1. InSr2 (space group P31m, #157): DFT-r2SCAN mean density of states in a window of roughly ±0.4 eV centred on E_F 0.853 states/eV per atom
2. SnAu9(100) slab (space group C2/m, #12), thickness t = 4.7 Å: SevenNet-l3i5 (machine-learned potential) surface energy 0.79 J m⁻²
3. NiNbSi(001) slab (space group Pnma, #62), thickness t = 14.0 Å: SG4 mean density of states in a window of roughly ±0.2 eV centred on E_F 0.807 states/eV per atom
4. GaRh3CaGe (space group P-6m2, #187), substitutional copper on the gallium site (Cu_Ga), 1 out of 6: DFT-PBEsol mean density of states in a window of roughly ±0.4 eV centred on E_F 0.544 states/eV per atom
5. CaSe2O5 (space group C2/c): MACE-MPA-0 (machine-learned potential) lowest zone-center optical phonon frequency (negative if imaginary) -38.07 cm⁻¹
6. Be3SeS2 (space group C2/m, #12): PET-OMat-S+D3(BJ) (machine-learned potential) V/N 16.1 Å³/atom
7. Pd2W (space group I4/mmm, #139), substitutional molybdenum on the tungsten site (Mo_W), 20% Mo-doped: PBEsol+DMFT maximum long-time d-shell magnetic moment in the paramagnetic phase 0.133 Bohr magnetons, largest instantaneous d-shell moment m_inst 1.785 Bohr magnetons
8. AlCoVTi(110) slab (space group F-43m, #216), thickness t = 10.5 Å: DFT (LDA) net magnetization 0.61 Bohr magnetons per atom
9. Rh2Ru (space group P-3m1, #164), neutral nitrogen interstitial (N_i), 27-atom supercell: MS2 mean density of states in a window of roughly ±0.4 eV centred on E_F 1.014 states/eV per atom
10. MoWTaP3 (space group Pmm2, #25), neutral tantalum vacancy defect (Vac_Ta) (site 2 of 2), 48-atom supercell: v2-sregTM mean density of states in a window of roughly ±0.4 eV centred on E_F 0.387 states/eV per atom
11. BaAl4SeS6 (space group P1), middle pair: DFT-HSE06 (remark: doubtful: the reference from which the result counts may be unsound) E(pair) − E(isolated defects) -0.042 eV
12. Ga3In4P2As5 (space group R3m, #160), neutral indium vacancy defect (Vac_In) (site 2 of 4), 42-atom supercell: DFT-r2SCAN mean radial shift ⟨Δr⟩ of the defect's first neighbours (negative if inward) -0.344 Å, maximum displacement of a host atom from its unrelaxed position 0.385 Å
13. CaBi2O4 (space group C2/m), (110) surface, 13.3 Å film: r²SCAN+D3(BJ)-ATM VBM depth below vacuum 5.86 eV
14. Al3Zn3Ta2 (space group Pmmm, #47), substitutional silver on the zinc site (Ag_Zn) (next to 4 Al, 4 Ta and 4 Zn), 1 out of 12: TM (remark: doubtful: it includes the strain energy of another functional's geometry) ΔE_sub 0.30 eV
15. Ag4Au (space group R-3m, #166): DFT-r2SCAN formation energy -0.03 eV atom⁻¹
16. Nb2BiCsO7 (space group Pmc21, #26), neutral niobium vacancy defect (Vac_Nb), 44-atom supercell: DFT-r2SCAN total spin magnetic moment of the cell 3 Bohr magnetons, largest on-site spin moment 0.670 Bohr magnetons